Simulation summary

At the LDA level, Se substituting for C in CV2 (P-3m1) (1 in 9) shows a density of states within about 0.4 eV of the Fermi level of 0.715 states/eV per atom.